Calculated properties

## LaLi2In [Fm-3m, no. 225], P = 0.5 GPa
GGA-PBE results
density of states within about 0.2 eV of the Fermi level: 0.290 states/eV per atom
mean Fermi velocity: 3.729 10⁵ m/s

## InGaNSb [Pmm2, no. 25]
AM05 results
density of states within about 0.2 eV of the Fermi level: 0.291 states/eV per atom
mean Fermi velocity: 7.435 10⁵ m/s